First-principles data

Calculations on Zr substituting for one Si atom in the outermost atomic layer of Si-terminated PtSi(011) (indexed with b < a < c) with RPBE on rescaled rev-vdW-DF2 geometries (remark: the same calculation in rev-vdW-DF2 missed its lab check on pure metals) yield a substitution energy of Zr for Si relative to bulk Zr and bulk Si of 0.20 eV and a segregation energy ΔE<sub>seg</sub> referenced to a like site 5.1 Å beneath the surface (negative values favour this site) of -0.09 eV. Calculations on Mg in place of one Si atom 1.9 Å below the Co/Si-terminated CoSi2(110) surface with RPBE on rescaled rev-vdW-DF2 geometries (remark: the same calculation in rev-vdW-DF2 missed its lab check on pure metals) yield a substitution energy of Mg for Si relative to bulk Mg and bulk Si of 1.31 eV and a segregation energy ΔE<sub>seg</sub> referenced to a like site 3.8 Å beneath the surface (negative values favour this site) of 0.14 eV. Calculations on Ru(10-11) with one Ru atom 0.3 Å below the surface replaced by Ta with BEEF-vdW on rescaled rev-vdW-DF2 geometries (remark: the same calculation in rev-vdW-DF2 missed its lab check on pure metals) yield a substitution energy of Ta for Ru relative to bulk Ta and bulk Ru of -0.69 eV and a segregation energy ΔE<sub>seg</sub> referenced to a like site 4.4 Å beneath the surface (negative values favour this site) of 0.11 eV. Calculations on Re on Ru's site in amorphous Ru50Ti50 (mean over sites) with r²SCAN (remark: not checked against measurements; a learned potential made the glass) yield a substitutional formation energy referenced to bulk Re and bulk Ru of 0.61 eV. With BEEF-vdW on rescaled rev-vdW-DF2 geometries, we obtain for Al in place of one Ta atom 3.3 Å below the N-terminated ε-TaN(10-11) surface (remark: the same calculation in rev-vdW-DF2 missed its lab check on pure metals) a substitution energy of Al for Ta relative to bulk Al and bulk Ta of 1.58 eV. Calculations on Sc_Co in CoSi(100) (Co/Si-terminated, site depth 3.0 Å) with RPBE on rescaled rev-vdW-DF2 geometries (remark: the same calculation in rev-vdW-DF2 missed its lab check on pure metals; the clean slab may be magnetic) yield a reaction energy for substituting Sc for Co, consuming solid Sc and forming ferromagnetic solid Co of 1.32 eV. Calculations on Hf on Cu's site in amorphous Cu50Ta50 (mean over sites) with PBEsol on r²SCAN geometries (remark: not checked against measurements; a learned potential made the glass; only 2 sites gave a value) yield a substitutional formation energy referenced to bulk Hf and bulk Cu of 0.54 eV. Calculations on Pt(111) with one Pt atom 2.3 Å below the surface replaced by Nb with r²SCAN+rVV10 on rescaled rev-vdW-DF2 geometries (remark: the same calculation in rev-vdW-DF2 missed its lab check on pure metals) yield a substitution energy of Nb for Pt relative to bulk Nb and bulk Pt of -3.95 eV and a segregation energy ΔE<sub>seg</sub> referenced to a like site 4.6 Å beneath the surface (negative values favour this site) of -0.32 eV. Calculations on a single Nb_Si defect 4.5 Å beneath the Si-terminated IrSi(011) surface (indexed with b < a < c) with RPBE on rescaled rev-vdW-DF2 geometries (remark: the same calculation in rev-vdW-DF2 missed its lab check on pure metals; a whole plane shifted sideways, so it may depend on the slab's size) yield a substitution energy of Nb for Si relative to bulk Nb and bulk Si of 1.09 eV. Calculations on a single W_Al defect 5.7 Å beneath the Al-terminated NiAl(100) surface with r²SCAN+rVV10 on rescaled rev-vdW-DF2 geometries (remark: the same calculation in rev-vdW-DF2 missed its lab check on pure metals; the clean slab may be magnetic) yield a substitution energy of W for Al relative to bulk W and bulk Al of 2.68 eV. Calculations on Nb_Mo defect 1.2 Å beneath the Si-terminated hexagonal MoSi<sub>2</sub>(10-11) surface with rev-vdW-DF2 (remark: this method missed its lab check on pure metals) yield a substitution energy of Nb for Mo relative to bulk Nb and bulk Mo of -0.14 eV and a segregation energy ΔE<sub>seg</sub> referenced to a like site 4.6 Å beneath the surface (negative values favour this site) of 0.05 eV. Calculations on the Ti<sub>5</sub>Si<sub>3</sub>(0001) slab with one Mo atom substituted at the Ti site 0.2 Å below its Si/Ti-terminated surface with r²SCAN+rVV10 on rescaled rev-vdW-DF2 geometries (remark: the same calculation in rev-vdW-DF2 missed its lab check on pure metals; the slab may have a lower magnetic state) yield a substitution energy of Mo for Ti relative to bulk Mo and bulk Ti of 0.64 eV and a segregation energy ΔE<sub>seg</sub> referenced to a like site 5.1 Å beneath the surface (negative values favour this site) of -0.17 eV. With BEEF-vdW on rescaled rev-vdW-DF2 geometries, we obtain for substitutional Pd at the Zr site 4.6 Å below the Si-terminated ZrSi<sub>2</sub>(021) surface (lattice constants c < a < b) (remark: the same calculation in rev-vdW-DF2 missed its lab check on pure metals) a substitution energy of Pd for Zr relative to bulk Pd and bulk Zr of 2.97 eV. With rev-vdW-DF2, we obtain for hafnium replacing one silicon atom in the outermost layer of the (210) surface of TiSi terminated by silicon and titanium (setting with a > c > b) (remark: this method missed its lab check on pure metals) a substitution energy of Hf for Si relative to bulk Hf and bulk Si of 2.62 eV and a segregation energy ΔE<sub>seg</sub> referenced to a like site 5.0 Å beneath the surface (negative values favour this site) of -0.77 eV. With RPBE on r²SCAN geometries, we obtain for In on Ni's site in amorphous Ni50Ta50 (mean over sites) (remark: not checked against measurements; a learned potential made the glass; only 2 sites gave a value) a substitutional formation energy referenced to bulk In and bulk Ni of 1.61 eV. With r²SCAN+rVV10 on rescaled rev-vdW-DF2 geometries, we obtain for Mo(100) with one Mo atom 3.0 Å below the surface replaced by Ag (remark: the same calculation in rev-vdW-DF2 missed its lab check on pure metals) a substitution energy of Ag for Mo relative to bulk Ag and bulk Mo of 2.10 eV and a segregation energy ΔE<sub>seg</sub> referenced to a like site 4.6 Å beneath the surface (negative values favour this site) of -0.07 eV. Calculations on the CoAl(110) slab with one Rh atom substituted at the Co site 4.1 Å below its Al/Co-terminated surface with BEEF-vdW on rescaled rev-vdW-DF2 geometries (remark: the same calculation in rev-vdW-DF2 missed its lab check on pure metals) yield a reaction energy for substituting Rh for Co, consuming solid Rh and forming ferromagnetic solid Co of -0.78 eV. With RPBE on rescaled rev-vdW-DF2 geometries, we obtain for Hf_Al in RuAl(110) (Al/Ru-terminated, site depth 4.2 Å) (remark: the same calculation in rev-vdW-DF2 missed its lab check on pure metals) a substitution energy of Hf for Al relative to bulk Hf and bulk Al of -0.34 eV. Calculations on substitutional Ir at the Nb site 3.3 Å below the Si-terminated NbSi<sub>2</sub>(10-12) surface with RPBE on rescaled rev-vdW-DF2 geometries (remark: the same calculation in rev-vdW-DF2 missed its lab check on pure metals) yield a substitution energy of Ir for Nb relative to bulk Ir and bulk Nb of 0.63 eV and a segregation energy ΔE<sub>seg</sub> referenced to a like site 4.1 Å beneath the surface (negative values favour this site) of -0.33 eV. With r²SCAN+rVV10 on rescaled rev-vdW-DF2 geometries, we obtain for Rh(100) with one Rh atom 3.7 Å below the surface replaced by Zr (remark: the same calculation in rev-vdW-DF2 missed its lab check on pure metals) a substitution energy of Zr for Rh relative to bulk Zr and bulk Rh of -2.09 eV. With r²SCAN+rVV10 on rescaled rev-vdW-DF2 geometries, we obtain for nickel replacing one titanium atom 1.0 Å below the silicon-terminated (021) face of C49-TiSi<sub>2</sub> (b the longest axis and a the shortest) (remark: the same calculation in rev-vdW-DF2 missed its lab check on pure metals; the real surface would probably be partly covered by its own adatoms) a substitutional incorporation energy of Ni from its ferromagnetic elemental solid, with the displaced Ti placed in solid Ti of 1.40 eV and a segregation energy ΔE<sub>seg</sub> referenced to a like site 4.5 Å beneath the surface (negative values favour this site) of -1.32 eV. Calculations on the NiSi(111) slab with one Rh atom substituted at the Si site 4.9 Å below its Ni/Si-terminated surface (indexed with b < a < c) with RPBE on rescaled rev-vdW-DF2 geometries (remark: the same calculation in rev-vdW-DF2 missed its lab check on pure metals) yield a substitution energy of Rh for Si relative to bulk Rh and bulk Si of 1.50 eV. With PBEsol on r²SCAN geometries, we obtain for Ga on W's site in amorphous Ta40W35Si25 (mean over sites) (remark: not checked against measurements; a learned potential made the glass; only 2 sites gave a value) a substitutional formation energy referenced to bulk Ga and bulk W of 0.05 eV. Calculations on substitutional Rh at the Ta site 4.0 Å below the Al-terminated Al<sub>3</sub>Ta(110) surface with RPBE on rescaled rev-vdW-DF2 geometries (remark: the same calculation in rev-vdW-DF2 missed its lab check on pure metals) yield a substitution energy of Rh for Ta relative to bulk Rh and bulk Ta of -0.47 eV.